Computed values

Pb$_2$CdSnS$_4$ (R-3m, No. 166) by SevenNet-l3i5 (machine-learned potential) => bulk elastic modulus 58 GPa
Ba$_2$Au$_2$Sn (C2/c, No. 15) by DFT (r2SCAN) => volume per atom 30.3 A^3/atom
V$_5$Ge (Cmmm, No. 65) by PET-OMat-S (machine-learned potential) => volume per atom 13.5 A^3/atom
CrN (I4/mmm, No. 139) by DFT (r2SCAN) => max. atomic spin moment m$_s$ 2.526 μB; vs observed: CrN (NaCl type): ordered moment = 2.4 μB (for Cr, low temperature, neutron diffraction)
PbMg$_2$Cl$_6$ (P-31m, No. 162), [1-100]–[11-20] shear strain: +2.25% by DFT (r2SCAN) => calculated minimum vertical band gap 4.754 eV
ScPtCoCu (Pmmm, No. 47) by rMS-RPBEl => calculated band gap 0.00 eV
Ba$_3$W$_2$O$_9$ (R-3m, No. 166) by DSH => calculated band gap 5.03 eV
AsCl$_5$ (C2/m, No. 12) by r2SCAN+D3(BJ) => volume per atom 26.1 A^3/atom